Computed values

| compound | symmetry | functional | calculated E_g^dir [eV] |
|---|---|---|---|
| RbFeSeS | C2/m | HSE06 | 2.26 |